According to SevenNet-l3i5 (machine-learned potential), Ni₇Si (space group Fm3̄m) has a lowest optical phonon at the zone centre (negative if imaginary) of 55.44 cm⁻¹.
According to PET-OMAD-S (machine-learned potential), Ga₂Ti₃ (space group P4/mbm) has a lowest optical phonon at the zone centre (negative if imaginary) of 127.0 cm⁻¹.
At the MACE-MPA-0 (machine-learned potential) level, TiTa₂O₆ (space group Cm) shows a lowest optical phonon at the zone centre (negative if imaginary) of 58.55 cm⁻¹.
According to HISS, CoRh₇ (space group Fm3̄m) (remark: not the ground state) has a lowest optical phonon at the zone centre (negative if imaginary) of 129.2 cm⁻¹.
At the PET-OMat-S (machine-learned potential) level, CuPt₃Co₃ (space group Cm) shows a lowest optical phonon at the zone centre (negative if imaginary) of 76.14 cm⁻¹.
At the DFT-PBEsol level, Zr3PtNiZnAl3 (space group P-6) shows a lowest optical phonon at the zone centre (negative if imaginary) of 107.6 cm⁻¹.
At the DFT-PBEsol level, AlIn₂NAs₂ (space group Imm2) shows a lowest optical phonon at the zone centre (negative if imaginary) of 43.05 cm⁻¹.
At the MACE-MPA-0 (machine-learned potential) level, PtBa₄TeI₂ (space group P2/m) shows a lowest optical phonon at the zone centre (negative if imaginary) of 34.47 cm⁻¹.
At the PET-OMat-S (machine-learned potential) level, Al₄NAsSb₂ (space group P3m1) shows a lowest optical phonon at the zone centre (negative if imaginary) of -88.53 cm⁻¹.
At the HSE12s level, Zn₃PbS₂Se₂ (space group Pmm2) shows a lowest optical phonon at the zone centre (negative if imaginary) of 11.63 cm⁻¹.
At the SevenNet-0 (machine-learned potential) level, Al₄PtSc₂Si₂ (space group I4/mmm) shows a lowest optical phonon at the zone centre (negative if imaginary) of 76.54 cm⁻¹.
According to EAM (force field), Cu₂PtFe (space group I4̄m2) has a lowest optical phonon at the zone centre (negative if imaginary) of 146.1 cm⁻¹.